single gas-phase pair of neutral Nb and Ta atoms, lowest state found, V(r)/(Z_1Z_2e²/4πε_0r)
functional: scalar-relativistic r2SCAN
remark: not checked against measurements
interatomic screening function at 0.35 Å separation: 0.0816
interatomic screening function at 0.4 Å separation: 0.0639
interatomic screening function at 0.45 Å separation: 0.0504
interatomic screening function at 0.5 Å separation: 0.0395
interatomic screening function at 0.6 Å separation: 0.0248
interatomic screening function at 0.7 Å separation: 0.0164

Si(100)-(2×1) passivated with one H per dimer atom (two per dimer), etch step (*Si)2(*SiH)SiH + HBr(g) → (*Si)2SiHBr + *SiH2 (HBr breaking the Si-Si dimer bond), simulation cell with a 1.18 nm² cross-section parallel to the surface
functional: RPBE//r2SCAN+rVV10
remark: r2SCAN+rVV10 missed its lab check on barriers
activation barrier relative to the adsorbed state: 1.35 eV
transition-state energy vs. reactants at infinite separation: 1.43 eV
reverse activation energy: 1.86 eV
overall barrier (largest rise from any state to a later one): 1.43 eV

amorphous indium zinc oxide with an atomic In:Zn ratio of 1:3, O atom (bonded to 2 In and 2 Zn; 3.18 Å from the defect) at an O vacancy holding one H (charge -1; as H on metal; the missing O was bonded to 3 In and 1 Zn; nearest metals In at 1.7 Å, Zn at 2.0 Å, Zn at 2.2 Å, Zn at 2.7 Å and Zn at 3.0 Å)
functional: HSE06 on r2SCAN geometries
remark: such values missed their lab check; a learned potential made the glass; it may ionize in a larger cell; metals trap two of the electrons, and in HSE06 such forms are almost never as stable as charge +1
electric quadrupole coupling constant C_Q of the O-17 nucleus: 3.13 MHz

BuSH adsorbed on amorphous Si2N2O with 1.7 NH2, 3.4 OH and 3.4 NH per nm², molecular adsorption, coverage 0.85 nm⁻²
functional: ωB97M-V//r2SCAN+rVV10
remark: not checked against measurements; one small patch, and a learned potential made the glass; the surface is metastable, as it has a lower form
adsorption energy, defined as E(adsorbate/surface) − E(surface) − E(free adsorbate): -0.72 eV

gaseous Ru(OAc)2
functional: ωB97M(2)//PBE0-D3(BJ)
broken-symmetry singlet–triplet energy difference, E(BS singlet) − E(triplet): 34.9 kJ/mol

Ge(100)(2×1) with two H atoms per dimer (one on each Ge), etch step (*Ge)2(*GeH)GeH + CF2(g) → (*Ge)2GeH-CF2-*GeH (CF2 inserting into the Ge-Ge dimer bond), computational cell spanning 1.28 nm² in the surface plane
functional: RPBE//r2SCAN+rVV10
remark: r2SCAN+rVV10 missed its lab check on barriers
activation barrier relative to the adsorbed reactants: 0.71 eV
relative TS energy (separated reactants = 0): 0.83 eV
reverse activation energy: 2.26 eV
overall energy barrier (largest rise from any state to a later one): 0.83 eV

dissociative electron capture by gaseous Co(CO)(NO)(PF₃) to form the Co(NO)(PF₃)⁻ anion and neutral CO
functional: ωB97M-V//ωB97X-D3(BJ)
remark: not checked against measurements; spin-contaminated
thermochemical reaction threshold ΔE(0 K): -0.30 eV

C segregated at the Σ3 (112)[11̄0] symmetric tilt grain boundary in fcc Ir, ground-state interstitial site, Γ = 1/0.72 atoms/nm²
functional: r²SCAN
remark: this method missed its lab check
E_seg relative to an interstitial site in bulk Ir (negative if bound): -1.06 eV

amorphous multicomponent oxide with In, Ga and Zn cations in a mole ratio of 2:3:1, In atom (with a share of the trapped electrons; neighbours O at 2.12, 2.14, 2.17 and 2.22 Å; nearest metal Ga at 2.75 Å; 3.86 Å from the defect) at interstitial H (charge -1; as a hydroxyl; nearest metals Ga at 2.5 Å, Ga at 2.7 Å, In at 2.8 Å, In at 3.0 Å and Ga at 3.2 Å)
functional: HSE06 on r2SCAN geometries
remark: such values missed their lab check, which had only other elements; a learned potential made the glass; it may ionize in a larger cell; metals trap two of the electrons, and in HSE06 such forms are almost never as stable as charge +1; the sign means little, as η is near 1
nuclear quadrupole interaction constant C_Q(¹¹⁵In): 230 MHz
quadrupolar asymmetry parameter η_Q: 0.94

amorphous Si3N4 with 4.3 NH2 and 4.3 NH per nm², butanal adsorbed, 1.16 nm² cell
functional: r2SCAN+rVV10
remark: not checked against measurements; one patch of a glass that a learned potential made; the slab has a lower form
energy of molecular adsorption, with negative values meaning bound: -0.71 eV

Rh(cyclo[CH2CHCHCHCHCH])(MeCp) adsorbed on Rh(211)
functional: optB88-vdW//rev-vdW-DF2
remark: the same calculation in rev-vdW-DF2 missed its lab check; a bond is so stretched that an adsorbate may be little more than its pieces
ΔE_f (vs. Rh(s), CH₄(g), H₂(g)): 8.50 eV

gaseous Si(NMe2)(OMe)3, name: (dimethylamino)trimethoxysilane
functional: ωB97X-D3(BJ)
silicon–nitrogen distance: 1.699 Å
smallest silicon–oxygen internuclear separation (central atom to ligand): 1.631 Å
longest Si–O distance from the central atom to a ligand: 1.641 Å
minimum N-Si-O angle: 107 °
widest N–Si–O angle: 116 °
smallest O–Si–O valence angle: 105 °

the gas-phase dissociative ionization e⁻ + Te(OH) → Te + OH⁺ + 2 e⁻
functional: r2SCAN-D4//ωB97X-D3(BJ)
remark: not checked against measurements
thermochemical reaction threshold ΔE(0 K): 15.60 eV

bare W(110), tetrakis(dimethylamido)hafnium adsorbed on a full inhibitor layer of 1,3-dimethylimidazol-2-ylidene (bound by IMe → C5H7N2* + ½ H2; 3.4 per nm²), 1.48 nm² cell
functional: transition-state theory on r2SCAN+rVV10
remark: not checked against measurements; with estimated vibrations
Arrhenius activation energy E_a,des for desorption of the intact molecule, T = 250 °C: 0.64 eV
log10(ν_des / s⁻¹) for desorption of the intact molecule at 250 °C: 19.1
log10 of the rate constant for non-dissociative desorption in s⁻¹ at 150 °C: 11.5
log10 of the rate constant for non-dissociative desorption in s⁻¹ at 250 °C: 13.0

aqueous conversion of [Zr(C6H5O7)(OH)(H2O)4] (square antiprismatic, singlet, ligand bound by 1 alcohol O and 2 carboxyl O, protonated at carboxyl O) to [Zr(C6H5O7)(OH)(H2O)3] (capped octahedral, singlet, ligand bound by 1 alcohol O and 2 carboxyl O, protonated at carboxyl O), balanced by liquid water; ligand, in any protonation state: citrate
functional: ωB97M-V/SMD//B3LYP-D4 with no outer waters
remark: not checked against measurements
ΔG° at 25 °C: -1.0 kJ/mol

CHCC adsorbate on (021)-oriented C49 TiSi₂ terminated by its Si plane (lattice constants a < c < b)
functional: RPBE//rev-vdW-DF2
remark: the same calculation in rev-vdW-DF2 missed its lab check
formation energy ΔE_f with respect to gaseous CH₄ and H₂: 4.90 eV